Computed values

| Crystal | Case | Functional | Remark | Shortest interfacial Cl-Ir bond, adsorbate Cl to substrate Ir [Å] |
|---|---|---|---|---|
| TMCS adsorbed on a bare IrO2(110) surface | molecular adsorption, coverage 0.83 nm⁻² | rev-vdW-DF2 | the thin slab distorts; at best metastable, as a reacted form is lower in r2SCAN+rVV10 | 2.43 |